Simulation summary

rVV10 predicts that Ta2Sn2S7Se (space group P3m1) (at 1 GPa) has a cell volume per atom of 22 Å³ per atom.
SOGGA gives Ba2FeO5 (space group I4mm, #107) (up-up-down spin configuration) a spin polarization around the Fermi energy of 20.59 %, a largest single-site spin moment (m_max) of 1.558 Bohr magnetons and a ΔE vs. the FM-start solution of -0.013 meV per Fe atom.
PBEsol predicts that Mg4Sb2N (space group I4/mmm, #139) (remark: without LO-TO splitting) has a highest-frequency Γ mode without LO–TO splitting of 487 cm⁻¹.
PBEsol gives Rb3PoF (space group Pm-3m) a cell volume per atom of 34 Å³ per atom.
N12 gives Mn3Pt7 (space group C2/m, #12) (under uniaxial strain of -3% in the [010] direction) a net spin moment of 1.3 μB per atom.
LDA+SOC gives FeTe (space group P6_3/mmc, #194) a net spin moment of 1.0 μB per atom.
HSE06+D3 gives SiH8 (space group I-4m2, #119) a computed band gap of 8.6 eV.
r2SCAN predicts that ordered Ag2ZnSn0.5Si0.5O4 (space group P1, #1) ((100) in-plane biaxial strain of -2.4%) has a cell volume per atom of 14 Å³ per atom.